First-principles data

We ran PBEsol ΔSCF on r2SCAN+rVV10 geometries on a C atom (in a molecule with no bond to the surface; bonded to 3 H and Si; one of 2 alike) of intact adsorbed SiMe2Cl2 on amorphous SiO2 with 4.1 OH per nm² (coverage 0.69 per nm²) (remark: its lab check passed, but had no case like this; one small patch, and a learned potential made the glass; the surface is metastable, as it has a lower form) and found that its C 1s core-level binding energy (CLBE, from the surface's pre-adsorption vacuum level, aligned to one measured peak) is 289.94 eV. We ran HSE06 ΔSCF on r2SCAN+rVV10 geometries on a C atom (bonded to 2 O and C, and to O of the surface) of intact adsorbed CF3COOH on bare monoclinic HfO2(-111) (coverage 0.76 per nm²) (remark: its lab check passed, but had no case like this; at best metastable, as a reacted form is lower; a bond of the surface opens) and found that its C 1s core-level binding energy (CLBE, from the surface's pre-adsorption vacuum level, aligned to one measured peak) is 295.03 eV.